[RPBE//r²SCAN+rVV10] pristine (010) facet of β-phase Ga2O3, etch step *Ga + *OH + HBr(g) → *Ga-Br + H2O(g) (HBr turning OH into H2O; once the site has reacted with 1 HBr), 1.37 nm² slab model (remark: not checked against measurements; a barrierless path may exist; the barrier may be largely the molecule's release from another site; the surface is metastable, as it has a lower form): ΔE‡ relative to the adsorbed reactants = 0.41 eV, transition state energy ETS referenced to the free reactants = 0.34 eV, activation energy of the reverse reaction starting from the adsorbed products = 0.97 eV
[DFT-HSE06] cubic BAs in F-43m, Ca on B's site (remark: not converged with the cell's size; not checked against measurements): charge-state transition level (+/0) referenced to the VBM = 0.32 eV, charge-state transition level (+/0) under the CBM = 1.51 eV
[PBEsol on r²SCAN geometries] AlTi2N in No. 194, Zn diffusion by exchange with a vacancy, substitutional on the Al site, paired with V_Al (remark: not checked against measurements; activation energies built on it missed their lab check): activation energy for migration within the (001) plane = 0.74 eV, highest saddle-point energy for solute jumps, relative to the most stable solute–vacancy pair = 0.67 eV
[RPBE//r²SCAN+rVV10] α-cristobalite SiO2(101) with 4.9 single silanols per nm², reaction O-Ni(C5H5)* + HCOOH → O-Ni(O2CH)* + CpH (co-reactant's ligand exchange; following O-H* + NiCp2 → O-Ni(C5H5)* + CpH; the grafted Ni is bonded to one O of the surface), 1.63 nm² cell (remark: r2SCAN+rVV10 missed its lab check on barriers; a barrierless path may exist; a higher saddle may lie on the way; a spin crossing wasn't calculated): forward reaction barrier from the adsorbed state = 0.86 eV, relative energy of the transition state (zero = separated reactants) = 0.80 eV, reverse reaction barrier relative to the adsorbed product state = 0.82 eV
[DFT-PBEsol] (001)-oriented SrTiO3/CaTiO3 perovskite superlattice, 1 and 3 cation planes in turn, stress-free, space group Pmc21, pseudocubic axes a ≤ b, single domain at 0 K and fixed strain (remark: the same calculation in r2SCAN+rVV10 missed its lab check; a very soft mode makes the permittivity uncertain normal to the layers; functionals disagree over twofold along one direction; omits the quantum motion that keeps real SrTiO3 non-polar): isotropic average of the static dielectric tensor = 313, out-of-plane static relative permittivity = 510, static relative permittivity along the a axis = 213, static dielectric tensor component εbb = 213, c-axis static κ = 510
[one-shot HSE06 on r²SCAN+rVV10 orbitals and geometries] freestanding HfO2 membrane with (-111) faces and 6 cation layers, derived from the monoclinic P21/c polymorph, H2O coverage of 2 per face, 2 Y in place of Hf and 1 missing O per 44 Å² cell, dopants in the second cation plane from the surface (remark: not checked against measurements; sensitive to the arrangement of H; the k-mesh can miss a band edge): ionization energy of the surface near the dopants = 7.16 eV, ionization energy at the surface far from the dopants = 7.24 eV, χ (dopant-side surface) = 1.37 eV, EA (far face) = 1.46 eV, computed E_gap (counting any surface states) = 5.78 eV
[DFT-r2SCAN] layered hexagonal (held flat) ZnO with Be on 25% of the cation sites, clamped to the wurtzite phase's (0001) plane at +1% biaxial strain, one quasi-random Zn36Be12O48 cell (remark: the same calculation in HSE06 missed its lab check): computed E_gap (counting any defect levels) = 2.16 eV
[rev-vdW-DF2 with HSE06 band edges] zinc-blende BP in No. 216, Sr replacing B (Sr_B), μi = μi(pure element) for every species (remark: not converged with the cell's size; not checked against measurements): formation energy (EF = Eg/2) = 7.26 eV, stable charge state q at midgap EF = 0.00 e